Computed values

With GGA-PBEsol, we obtain for Sc3VRu4 in P4/mmm, tetragonal a K_0 of 180 GPa.

With PET-OMat-S+D3(BJ) (machine-learned potential), we obtain for SrRuHgH6 in R3m a K_0 of 44 GPa.

Calculations on Zn8S3SeTe4 in P3m1, trigonal with GGA-PBEsol yield a K_0 of 59 GPa.

Calculations on TaPd2 in Cmcm, orthorhombic with SOGGA yield a K_0 of 231 GPa.

With rVV10, we obtain for HfSnS2Te2 in P3m1 a K_0 of 32 GPa.

Calculations on SrZnSi in I4_1md, tetragonal with GGA-PBEsol yield a K_0 of 57 GPa.

With MACE-MPA-0+D3(BJ) (machine-learned potential), we obtain for ScSb3Se4TeS in Pm, monoclinic a K_0 of 35 GPa.

Calculations on NiBiIn4 in P4/mmm with BEEF-vdW yield a K_0 of 42 GPa.

Calculations on Zn2Sc3InO8 in R-3m, rhombohedral with GGA-PBEsol yield a K_0 of 158 GPa.

With GGA-PBEsol, we obtain for Cs4CuBr3 in Cmmm, orthorhombic a K_0 of 11 GPa.

With GGA-PBEsol, we obtain for SrAgTeCl in P4/nmm, tetragonal a K_0 of 41 GPa.

With PET-OMat-S (machine-learned potential), we obtain for KBaSb in F-43m, cubic a K_0 of 21 GPa.

Calculations on AuGaTe2 in I-42d, tetragonal with PET-OMat-S (machine-learned potential) yield a K_0 of 43 GPa.

With SevenNet-0+D3(BJ) (machine-learned potential), we obtain for LuGa2N3 in Imm2, orthorhombic a K_0 of 150 GPa.

With GGA-PBEsol, we obtain for ordered Cd0.8Hg0.2S in I-4m2, tetragonal a K_0 of 61 GPa.

Calculations on In2SeBr2Cl2 in Fmmm, orthorhombic with GGA-PBEsol yield a K_0 of 16 GPa.